Q: What does DFT-r2SCAN give for Sr2Ru3O10 [P1] (remark: the magnetic order is undecided)?
A: The magnetic moment is 0.13 μ_B/atom.

Task: estimate the DFT-r2SCAN result for TiNi$_3$Al$_2$ [P-3m1].
Answer: magnetic moment 0.00 μ_B/atom

Q: What does r2SCAN+rVV10 give for BaRuGe [P4/nmm]?
A: The magnetic moment is 0.00 μ_B/atom.

Task: estimate the DFT-r2SCAN result for Tc$_5$FeRh$_2$ [Amm2].
Answer: magnetic moment 0.00 μ_B/atom